We ran r2SCAN on orthorhombic ZrTa14Nb [Cmmm, no. 65] and found that its average Bader charge of Zr is 0.94 e, its average Bader charge of Ta is -0.07 e and its average Bader charge of Nb is 0.08 e.
We ran r2SCAN on monoclinic SrPd7Sb2P2 [C2/m, no. 12] and found that its average Bader charge of Sr is 1.46 e, its average Bader charge of Pd is -0.27 e, its average Bader charge of Sb is 0.46 e and its average Bader charge of P is -0.23 e.
When monoclinic Rb6I2Cl3 [C2/m, no. 12] is calculated with r2SCAN+rVV10, the average Bader charge of Rb is 0.80 e, the average Bader charge of I is -0.84 e and the average Bader charge of Cl is -0.88 e.
We ran r2SCAN on tetragonal BaSrMg2Ge2 [P4mm, no. 99] and found that its average Bader charge of Ba is 1.13 e, its average Bader charge of Sr is 1.33 e, its average Bader charge of Mg is 1.47 e and its average Bader charge of Ge is -2.70 e.
We ran r2SCAN on monoclinic HfV2Ni4As4 [Pm, no. 6] and found that its average Bader charge of Hf is 1.72 e, its average Bader charge of V is 1.13 e, its average Bader charge of Ni is -0.18 e and its average Bader charge of As is -0.81 e.
When Cu2CdGeSe2S2 [Fmm2] is calculated with r2SCAN, the average Bader charge of Cu is 0.48 e, the average Bader charge of Cd is 0.87 e, the average Bader charge of Ge is 1.16 e, the average Bader charge of Se is -0.66 e and the average Bader charge of S is -0.84 e.
When A15 Zr3Au [Pm-3n] is calculated with r2SCAN, the average Bader charge of Zr is 0.79 e and the average Bader charge of Au is -2.38 e.
We ran r2SCAN on La2Ru3Si [R-3m] and found that its average Bader charge of La is 1.23 e, its average Bader charge of Ru is -0.78 e and its average Bader charge of Si is -0.10 e.
We ran r2SCAN on orthorhombic platinum dialuminide [Pnma, no. 62] and found that its average Bader charge of Pt is -3.86 e and its average Bader charge of Al is 1.93 e.
When orthorhombic CaMgRh [Pnma, no. 62] is calculated with r2SCAN, the average Bader charge of Ca is 1.29 e, the average Bader charge of Mg is 1.37 e and the average Bader charge of Rh is -2.67 e.
We ran r2SCAN+rVV10 on monoclinic CaTeO3·H2O [P21/c, no. 14] and found that its average Bader charge of Ca is 1.65 e, its average Bader charge of H is 0.63 e, its average Bader charge of Te is 2.30 e and its average Bader charge of O is -1.30 e.
When C9H15F6N3O3PRe [P21] is calculated with r2SCAN+rVV10, the average Bader charge of F is -0.83 e.